Within RPBE, the Mo adatom on Al-terminated A15 Mo3Al(111) (ideal cut, lowest-energy termination) (remark: the same calculation in r2SCAN missed its lab check on pure metals' adatoms; its lowest form is Mo on Al's site plus Al adatom; uses lower magnetic states in which it wasn't relaxed; this ideal face wouldn't be stable in equilibrium) is found to have a migration activation energy of 1.69 eV and a migration barrier counted from the lowest metastable state on its path of 1.48 eV. the reaction H2O* + O* → 2 OH* on Mo(111) was studied in rev-vdW-DF2 (remark: this method missed its lab check; a lower minimum lies just before the saddle; the top lies below the separated reactants or products), where its E_act vs. separately adsorbed reactants equals -0.23 eV. Li(Hf) in m-hafnium oxide (μ_tot(q = 0) = 1 μB, μ_tot(q = -1) = 0 μB) was studied in r²SCAN (remark: such energies were too low in their lab check), where its vertical transition energy for radiative electron capture, initial charge state 0 equals 2.47 eV. Na(Si) in beta-silicon nitride was studied in r²SCAN (remark: this charge state isn't settled), where its Na–N nearest-neighbour bond length for charge +3 equals 2.32 Å, its Na dopant offset from the lattice site at q = +3 equals 2.58 Å, its Na–N nearest-neighbour bond length for charge 0 equals 2.37 Å, its Na dopant offset from the lattice site at q = 0 equals 2.25 Å, its Na–N nearest-neighbour bond length for charge -1 equals 2.24 Å and its Na dopant offset from the lattice site at q = -1 equals 2.14 Å. Within CCSD(T)//ωB97X-D3(BJ), the reaction BiH(g) + e⁻ → Bi⁺(g) + H⁻(g) + e⁻ (remark: not checked against measurements; an atom's spin-orbit lowering may be too small) is found to have a thermochemical threshold at 0 K of 8.70 eV. Within PBEsol ΔSCF on r²SCAN+rVV10 geometries, a Cl atom (bonded to Ti of the surface) of reacted SiMe3Cl (split into C3H9Si (on Si and Ti) and Cl (on Ti)) on clean (001)-oriented C54 TiSi2 surface (adsorbed at an areal density of 0.64/nm²) (remark: not checked against measurements; the thin slab distorts; the surface is metastable, as it has a lower form; other products may be lower) is found to have a core-level Cl 2p3/2 binding-energy shift (relative to Cl bonded to Si in gaseous SiMe3Cl, after adding the adsorbate-free surface's work function) of -3.27 eV. Within HSE06 on r²SCAN geometries, an In atom (with a share of the trapped electrons; neighbours O at 2.08, 2.09 and 2.18 Å; nearest metal Ga at 2.60 Å; 2.91 Å from the defect) at interstitial H (charge -1; as a hydroxyl; nearest metals Zn at 2.3 Å, In at 2.6 Å, Zn at 2.9 Å, In at 2.9 Å and Ga at 2.9 Å) in low-density amorphous InGaZnO4 (5.53 g/cm³) (remark: such values missed their lab check, which had only other elements; a learned potential made the glass; metals trap two of the electrons, and in HSE06 such forms are almost never as stable as charge +1) is found to have a C_Q(¹¹⁵In) of -447 MHz and an asymmetry parameter η of the electric field gradient tensor of 0.35. A Ga atom (bonded to 5 O at 1.88 to 2.04 Å) in a-InGaZnO (In:Ga:Zn = 1:3:2) (defect-free quenched configuration #7) was studied in LAK on r²SCAN geometries (remark: such values missed their lab check; a learned potential made the glass), where its ⁷¹Ga quadrupolar coupling constant C_Q equals -18.4 MHz.